Computed values

Ni5Cu in P-6m2, (0001) plane strained biaxially by +1.5% by r2SCAN => net spin moment 0.58 μB/atom
MnFeCo2Pd6 in P2_1/m by HSE06 => net spin moment 1.40 μB/atom
FeNi9Cu2 in P4/mmm by SOGGA => net spin moment 0.64 μB/atom
Fe5PtCoNi3 in P4mm, (001) plane strained biaxially by +1.6% by r2SCAN => net spin moment 1.94 μB/atom